BaCaZnSe3 in Cmcm
functional: r2SCAN
mh* (harmonic average over directions): 0.513 m_e

scandium niobate (ScNbO4) in No. 216
functional: vdW-DF3-opt1
remark: doubtful
mh* (harmonic average over directions): 1.816 m_e

In2SSe2 in No. 166
functional: r2SCAN+D3(BJ)
mh* (harmonic average over directions): 0.704 m_e

TiPd2O6 in No. 162
functional: AM05+U
remark: doubtful
mh* (harmonic average over directions): 2.164 m_e

Cd3Sn3Se5Te in No. 156
functional: PBEsol
mh* (harmonic average over directions): 0.556 m_e

Al5PSb4 in No. 44
functional: MS-PBEl
mh* (harmonic average over directions): 0.313 m_e

AuF in I41/amd
functional: LDA
mh* (harmonic average over directions): 0.748 m_e

Sc2In2AlN5 in No. 160
functional: r2SCAN+D3(BJ)-ATM
mh* (harmonic average over directions): 0.574 m_e

Li2MgBr2Cl2 in No. 65
functional: r2SCAN
remark: doubtful
mh* (harmonic average over directions): 0.934 m_e

alpha-potassium bifluoride
functional: LAK
remark: doubtful
mh* (harmonic average over directions): 4.871 m_e

ScInN2 in No. 156
functional: r2SCAN
remark: doubtful
mh* (harmonic average over directions): 0.572 m_e

Ga2AlNP2 in No. 119
functional: PBEsol
mh* (harmonic average over directions): 0.258 m_e
shear modulus (VRH average): 56.27 GPa
VRH Young's modulus: 143.3 GPa
single-crystal elastic constant C11: 195.2 GPa
single-crystal elastic constant C12: 42.66 GPa

LaAuOS in Cmme
functional: AM05
mh* (harmonic average over directions): 0.296 m_e

Ti4NiPt3Ge4 in No. 215
functional: PBEsol
mh* (harmonic average over directions): 0.702 m_e
shear modulus (VRH average): 70.14 GPa
VRH Young's modulus: 184.4 GPa
highest phonon frequency at q = 0 for the cell used in the calculation: 299.8 1/cm
E_mix (ref. TiPtGe and TiNiGe, both F-43m): 13.75 meV atom⁻¹
Poisson's ratio (Hill): 0.314

MgCd2SSe2 in No. 71
functional: mTASK
mh* (harmonic average over directions): 0.575 m_e

Ga2AlPAs2 in No. 44
functional: r2SCAN
mh* (harmonic average over directions): 0.216 m_e
shear modulus (VRH average): 49.11 GPa
VRH Young's modulus: 121.9 GPa
Poisson's ratio (Hill): 0.242
HV (empirical estimate): 7.415 GPa